DFT results

unpassivated germanium (100) in the p(2×2) tilted-dimer structure, Si atom (bonded to 3 H and N) of intact adsorbed SiH3(NiPr2), coverage 0.78 per nm² | PBEsol ΔSCF on r2SCAN+rVV10 geometries (remark: its lab check passed, but had no case like this) | Si 2p3/2 core-level binding energy (CLBE, from the surface's pre-adsorption vacuum level, aligned to one measured peak): 105.87 eV
F-terminated Si(100)-(2×1) (one F per dimer atom), surface Si atom (bonded to F and 2 Si, and to O of the adsorbate; 1.4 Å below the adsorbate-free surface's top heavy atom) beside reacted HCOOH (inserted into a surface Si-Si bond), coverage 0.85 per nm² | PBEsol ΔSCF on r2SCAN+rVV10 geometries (remark: other products may be lower) | Si 2p3/2 core-level binding energy (CLBE, from the surface's pre-adsorption vacuum level, aligned to one measured peak): 107.32 eV | XPS chemical shift of Si 2p3/2 from the substrate component: 1.68 eV
pristine (010) facet of Pnma NiSi (smallest lattice constant b), surface Si atom (bonded to 4 Ni and Si, and to Zr of the adsorbate; 0.2 Å above the adsorbate-free surface's top heavy atom) beside intact adsorbed Zr(NEtMe)4, coverage 0.44 per nm² | r2SCAN ΔSCF on r2SCAN+rVV10 geometries (remark: its lab check passed, but had no case like this; the thin slab distorts; the surface is metastable, as it has a lower form; partly dissociated, with a bond stretched by over 18%) | Si 2p3/2 binding energy (referenced to the Fermi level, calibrated to one measured line): 98.63 eV | XPS chemical shift of Si 2p3/2 from the substrate component: -0.94 eV | Si 2p3/2 initial-state shift vs. the substrate line: -0.77 eV | final-state contribution to the Si 2p3/2 core-level shift relative to the substrate peak: -0.17 eV
Si0.5Ge0.5(100)-(2×1), with one Cl on each dimer atom, surface Si atom (bonded to Si and 2 Ge, and to C of the adsorbate; 2.0 Å below the adsorbate-free surface's top heavy atom) beside reacted AlMe2Cl (split into CH3AlCl2 (with Cl from the slab, on Cl) and CH3 (on Si)), coverage 0.82 per nm² | PBEsol ΔSCF on r2SCAN+rVV10 geometries (remark: its lab check passed, but had no case like this; one random arrangement of the alloy; other products may be lower) | Si 2p3/2 core-level binding energy (CLBE, from the surface's pre-adsorption vacuum level, aligned to one measured peak): 105.36 eV | XPS chemical shift of Si 2p3/2 from the substrate component: 0.00 eV